{"formula": "Ga3In2Sb5", "sg": "R3m, no. 160", "xc": "PBE", "remark": "doubtful", "DOS within ~0.4 eV of EF [states/eV per atom]": 0.033}
{"formula": "LaMnSi2", "sg": "Cmcm", "case": "(001) surface, 4.0 Å film", "xc": "RPBE", "remark": "doubtful: it includes the strain energy of another functional's geometry", "specific surface energy [J m⁻²]": 1.3}